DFT results

tetragonal PtLiSb3 (I4mm, No. 107) by MACE-MPA-0 (machine-learned potential) (remark: doubtful: it includes the strain energy of another functional's geometry) → formation energy per atom -0.14 eV/atom
tetragonal Sr3ZrHf2O9 (P4/mmm, No. 123) by DFT-LDA → formation energy per atom -3.73 eV/atom
tetragonal NaBiTi2O6 (P4/mmm, No. 123) by vdW-DF-C09 → formation energy per atom -2.67 eV/atom
rhombohedral Cs4PtPdF12 (R-3m, No. 166) by DFT (PBEsol) (remark: doubtful: it includes the strain energy of another functional's geometry) → formation energy per atom -2.17 eV/atom
cubic SnPb3Se4 (Pm-3m, No. 221) by MACE-MPA-0 (machine-learned potential) → formation energy per atom -0.54 eV/atom
orthorhombic MgAgCu (Imma, No. 74) by PET-OMAD-S (machine-learned potential) → formation energy per atom -0.09 eV/atom
rhombohedral GeSi4C5 (R3m, No. 160) by r2SCAN+rVV10 (remark: doubtful: it includes the strain energy of another functional's geometry) → formation energy per atom 0.55 eV/atom
trigonal Al4Se3S (P3m1, No. 156) by PBE+D3(BJ) → formation energy per atom -0.72 eV/atom
tetragonal TiVO4 (I-4m2, No. 119), relaxed from F222 by WC (remark: doubtful: it includes the strain energy of another functional's geometry) → formation energy per atom -2.69 eV/atom
cubic Rb2TaNbO6 (Fm-3m, No. 225) by DFT-LDA (remark: doubtful: it includes the strain energy of another functional's geometry) → formation energy per atom -2.90 eV/atom
monoclinic Hg2Mn3O8 (C2/m, No. 12) by DFT (PBEsol) → formation energy per atom -1.33 eV/atom
monoclinic Ti2PdNiSi2 (P2_1/m, No. 11) by DFT (PBE) → formation energy per atom -0.85 eV/atom
trigonal AuBiS2 (P3m1, No. 156) by r2SCAN meta-GGA (remark: doubtful: it includes the strain energy of another functional's geometry) → formation energy per atom 0.03 eV/atom
rhombohedral GePb3C3Sn (R3m, No. 160) by TPSS (remark: doubtful: it includes the strain energy of another functional's geometry) → formation energy per atom 1.06 eV/atom
WRh (P-6m2) by DFT (PBEsol) → formation energy per atom -0.08 eV/atom
tetragonal In2GaSb3 (I-4m2, No. 119) by DFT-LDA (remark: doubtful: it includes the strain energy of another functional's geometry) → formation energy per atom -0.06 eV/atom
trigonal Ag2SnF6 (P-31m, No. 162) by DFT (PBE) → formation energy per atom -1.84 eV/atom
CdHgMg3Se5 (Imm2) by DFT (PBE) → formation energy per atom -0.91 eV/atom
Zr4NbN5 (R-3m) by MACE-MPA-0 (machine-learned potential) → formation energy per atom -1.59 eV/atom
Pd2Au3Bi2Si3 (P2/m) by PET-OMat-S (machine-learned potential) (remark: doubtful: it relaxed to a cell whose proportions differ from the given one's by over 8%) → formation energy per atom -0.05 eV/atom
VTaNb2N4 (P3m1) by PET-MAD-S 1.6 (machine-learned potential) → formation energy per atom -1.34 eV/atom
orthorhombic WNbSiGe (Pmm2, No. 25) by revTPSS (remark: doubtful: it includes the strain energy of another functional's geometry) → formation energy per atom -0.19 eV/atom
tetragonal HfZr2TiN4 (P4mm, No. 99) by MACE-MPA-0 (machine-learned potential) → formation energy per atom -1.74 eV/atom
ZrTi3Si2Ge2 (Pmm2) by DFT-LDA → formation energy per atom -0.55 eV/atom
orthorhombic Rb2PbPBr (Cmmm, No. 65) by PET-OMAD-S (machine-learned potential) → formation energy per atom -0.55 eV/atom
monoclinic PdPtCo2O4 (C2/m, No. 12) by vdW-DF-cx (remark: doubtful: it includes the strain energy of another functional's geometry) → formation energy per atom -1.01 eV/atom
orthorhombic Hf3Zr2N5 (Immm, No. 71) by rev-vdW-DF2 (remark: doubtful: it includes the strain energy of another functional's geometry) → formation energy per atom -1.97 eV/atom
monoclinic SnSiS4 (C2, No. 5) by DFT (PBEsol) → formation energy per atom -0.41 eV/atom
Ta2WCN2 (Amm2) by DFT-LDA → formation energy per atom -1.00 eV/atom
rhombohedral Pd4Al3Pb (R3, No. 146) by WC (remark: doubtful: it includes the strain energy of another functional's geometry) → formation energy per atom -0.66 eV/atom
tetragonal LaVO2S (P4/mmm, No. 123) by RPBE (remark: not the ground state; doubtful: it includes the strain energy of another functional's geometry) → formation energy per atom -2.05 eV/atom
tetragonal RuCo2PdSi8 (P4/mmm, No. 123) by DFT-LDA → formation energy per atom -0.46 eV/atom